crystal & symmetry & system & functional & result \\
\hline
EuAl3(BO3)4 & C2 & - & r²SCAN and HSE06 & elastic constant (C44) 30.2 GPa; elastic constant (C55) 115 GPa; elastic constant (C66) 120 GPa; elastic constant (C15) -36.0 GPa; elastic constant (C25) -54.6 GPa; elastic constant (C35) -35.1 GPa \\
BaY$_2$S$_4$ & Pnma & conduction-band electrons & HSE06 + spin-orbit coupling & highest power factor over relaxation time (300 K) 3.6 ×10¹⁰ W/(m K² s); highest power factor over relaxation time (600 K) 10 ×10¹⁰ W/(m K² s); highest power factor over relaxation time (900 K) 17 ×10¹⁰ W/(m K² s) \\